DFT results

With HSE06 hybrid DFT, we obtain for interstitial O near the interface of SiO2 on the polar faces of 4H-SiC (3.1 Å into the amorphous SiO2 from interface 1, the Si face, (0001), of 4H-SiC against SiO2, bonded to 1 O + 1 Si at charge 0, bonded to 2 Si at charge -2) (remark: one site in one model; this method missed its lab check; includes rebonding) a mass-weighted displacement ΔQ between the charge states (0/-2) of 13.1 amu^½ Å.